surface reaction Al(CH$_{3}$)$_{2}$(ads) + CuI(ads) → Al(CH$_{3}$)$_{2}$I(ads) + Cu(ads) on Al-terminated θ-CuAl$_{2}$(001) by harmonic transition-state theory on r2SCAN+rVV10//rev-vdW-DF2 (remark: the same calculation in rev-vdW-DF2 missed its lab check on barriers; the surface itself rearranges) => log10 of the reverse rate constant in s⁻¹ at 300 °C, per site at unit coverages 4.8